formula  space group  system  theory  result
Mg3MoN3(001)  #63  top layer Mg3MoN3, then Mg3MoN3  r²SCAN  local moment on the molybdenum atoms nearest the surface 0.36 μ_B
MnHfO3(10-14)  #148  top layer O, then 2 O  r²SCAN+U  local moment on the manganese atoms nearest the surface 4.14 μ_B
CeNiGe2  Cmcm  (131) surface, ending in Ni over Ge  r²SCAN  local moment on the cerium atoms nearest the surface 0.99 μ_B
SrNi2(AsO4)2(01-12)  #148  top layer O, then Ni  r²SCAN+U  local moment on the nickel atoms nearest the surface 1.64 μ_B
Ti3Te5(310)  #2  top layer Ti3Te5, then Ti3Te5  r²SCAN+rVV10  local moment on the titanium atoms nearest the surface 0.37 μ_B
UAsP(001)  #129  top layer P, then U  r²SCAN  local moment on the uranium atoms nearest the surface 1.94 μ_B
CeRh2Ge2(103)  #139  top layer Rh, then Ge  r²SCAN  local moment on the cerium atoms nearest the surface 0.97 μ_B
Rb2PuO2Cl4(110)  #12  top layer Cl, then Rb  r²SCAN+rVV10  local moment on the plutonium atoms nearest the surface 1.63 μ_B
Ag2AlF6  P21/c  (001) surface, ending in Ag over F  r²SCAN  local moment on the silver atoms nearest the surface 0.24 μ_B
Zr3Ti2Ga3  P63/mcm  (0001) surface, ending in half a plane of Ti over Zr3Ga3  r²SCAN  local moment on the titanium atoms nearest the surface 1.26 μ_B
MnCo2Al4(01-12)  #166  top layer a half-occupied layer of Mn, then Al  r²SCAN  local moment on the manganese atoms nearest the surface 3.86 μ_B
NaCuF3(010)  #14  top layer F, then F and Na  r²SCAN  local moment on the copper atoms nearest the surface 0.73 μ_B
D019 Ni3In(10-10)  -  top layer In, then Ni  r²SCAN  local moment on the nickel atoms nearest the surface 0.69 μ_B
MnFe5Al6(132)  #65  top layer MnFe5Al6, then MnFe5Al6  r²SCAN  local moment on the iron atoms nearest the surface 2.70 μ_B; local moment on the manganese atoms nearest the surface 3.77 μ_B
BaVOF4  Fdd2  (110) surface, ending in OF over F  r²SCAN+U  local moment on the vanadium atoms nearest the surface 0.72 μ_B
CuZn2(AsO4)2(001)  #2  top layer O, then O and Zn  r²SCAN  local moment on the copper atoms nearest the surface 0.68 μ_B
NiPSe3  C2/m  (131) surface, ending in P over Ni2Se6  r²SCAN+rVV10  local moment on the nickel atoms nearest the surface 0.74 μ_B
CuAu2F8(001)  #14  top layer a half-occupied layer of Au2F6, then F  r²SCAN  local moment on the copper atoms nearest the surface 0.75 μ_B
Fe6Ga2B(10-10)  #189  top layer Fe, then Ga  r²SCAN  local moment on the iron atoms nearest the surface 2.89 μ_B
LaYb3S6  P21/m  (100) surface, ending in S over YbS  r²SCAN+rVV10  local moment on the ytterbium atoms nearest the surface 0.65 μ_B
CaRuO3  Pnma  (100) surface, ending in 2 O over Ca  r²SCAN  local moment on the ruthenium atoms nearest the surface 1.09 μ_B
GdAgSe2(100)  #109  top layer GdAgSe2, then GdAgSe2  r²SCAN+rVV10  local moment on the gadolinium atoms nearest the surface 6.97 μ_B
Sc2V4O9(010)  #13  top layer 3 O, then 4 O  r²SCAN+U  local moment on the vanadium atoms nearest the surface 1.45 μ_B
NpRh2Ge2(103)  #139  top layer Rh, then Ge  r²SCAN  local moment on the neptunium atoms nearest the surface 3.76 μ_B
isoferroplatinum (FePt3)  -  (110)-oriented surface, top layer a half-occupied layer of FePt, then 2 Pt  r²SCAN  local moment on the iron atoms nearest the surface 3.59 μ_B
Ba2GdCl7(102)  #14  top layer 2 Cl, then Cl  r²SCAN+rVV10  local moment on the gadolinium atoms nearest the surface 6.94 μ_B
Sr2MoO4(001)  #61  top layer a half-occupied layer of O, then O, Sr2Mo, O, 2 O and O  r²SCAN+U  local moment on the molybdenum atoms nearest the surface 0.85 μ_B
EuRu2Ge2(103)  #139  top layer Ru, then Ge  r²SCAN  local moment on the europium atoms nearest the surface 6.80 μ_B
MnRuO4(100)  #109  top layer O, then MnRuO2  r²SCAN  local moment on the ruthenium atoms nearest the surface 1.10 μ_B
FeRh4Ge2(0001)  #166  top layer Rh, then Ge  r²SCAN  local moment on the rhodium atoms nearest the surface 0.33 μ_B; local moment on the iron atoms nearest the surface 3.33 μ_B
Fe3Ni2(011)  #71  top layer Ni, then Fe  r²SCAN  local moment on the nickel atoms nearest the surface 0.88 μ_B; local moment on the iron atoms nearest the surface 3.14 μ_B
LaCrTeO6(10-10)  #163  top layer Cr (out of CrTe), then a half-occupied layer of O, a half-occupied layer of O, Te (out of CrTe) and La2O4  r²SCAN+U  local moment on the chromium atoms nearest the surface 2.29 μ_B